Calculated properties

Within DFT-r2SCAN, Ga5Cu2Ba (#71) is found to have a per-atom electron population of the occupied Ba(5p) states of 5.9, an occupied Ba 5p band center relative to the Fermi level of -13.51 eV, a per-atom electron population of the occupied Cu(3d) states of 9.7, an occupied Cu 3d band center relative to the Fermi level of -3.73 eV, a per-atom electron population of the occupied Ga(4s) states of 1.2 and an occupied Ga 4s band center relative to the Fermi level of -6.16 eV. Zr3SbN (#63) was studied in DFT-r2SCAN, where its per-atom electron population of the occupied N(2p) states equals 4.1 and its occupied N 2p band center relative to the Fermi level equals -4.99 eV. SnGaZr (#63) was studied in DFT-r2SCAN, where its per-atom electron population of the occupied Sn(5s) states equals 1.3, its occupied Sn 5s band center relative to the Fermi level equals -7.61 eV, its per-atom electron population of the occupied Sn(5p) states equals 2.6 and its occupied Sn 5p band center relative to the Fermi level equals -3.40 eV. Within DFT-r2SCAN, GaAu6Cu5 (#10) is found to have a per-atom electron population of the occupied Cu(3d) states of 9.8, an occupied Cu 3d band center relative to the Fermi level of -2.53 eV, a per-atom electron population of the occupied Au(5d) states of 9.7, an occupied Au 5d band center relative to the Fermi level of -4.95 eV, a per-atom electron population of the occupied Ga(4s) states of 1.4 and an occupied Ga 4s band center relative to the Fermi level of -7.26 eV. Within DFT-r2SCAN, Cu3Ni2La3 (#63) is found to have a per-atom electron population of the occupied Cu(3d) states of 9.7 and an occupied Cu 3d band center relative to the Fermi level of -3.23 eV. Ti2MnIr2AuGa2 (Pmm2) was studied in DFT-r2SCAN, where its per-atom electron population of the occupied Ti(3d) states equals 2.9, its occupied Ti 3d band center relative to the Fermi level equals -2.48 eV, its per-atom electron population of the occupied Mn(3d) states equals 5.7, its occupied Mn 3d band center relative to the Fermi level equals -2.69 eV, its per-atom electron population of the occupied Ir(5d) states equals 8.1 and its occupied Ir 5d band center relative to the Fermi level equals -3.31 eV. Within r²SCAN+rVV10, Ba4N2BrCl (#166) is found to have a per-atom electron population of the occupied Cl(3p) states of 5.7 and a barycentre of the filled part of the Cl 3p band referenced to the valence band edge Ev of -4.79 eV. Within r²SCAN+rVV10, WRbCsS4 (#11) is found to have a per-atom electron population of the occupied Cs(5p) states of 6.0, a barycentre of the filled part of the Cs 5p band referenced to the valence band edge Ev of -7.26 eV, a per-atom electron population of the occupied Rb(4p) states of 6.0, a barycentre of the filled part of the Rb 4p band referenced to the valence band edge Ev of -9.75 eV, a per-atom electron population of the occupied W(5d) states of 4.6 and a per-atom electron population of the occupied S(3p) states of 4.7.